At the PBEsol level, Nb_5/ML-MoS₂ (ML = monolayer) (most favorable adsorption geometry found, cluster unreacted with the surface) (remark: the same calculation in r2SCAN+rVV10 missed its lab check; rests on an intact structure that is metastable against reacting with the surface; the program warned about an electronic state) shows a binding energy per atom relative to free atoms (positive = bound) of 5.43 eV.
According to r2SCAN+rVV10, a 5-atom Bi cluster on Si(111), with one H on each top Si atom (lowest form found, unreacted with the surface) (remark: this method missed its lab check) has a binding energy per atom relative to free atoms (positive = bound) of 1.95 eV and a dissociation energy into adsorbed 3-atom and 2-atom clusters of 2.46 eV.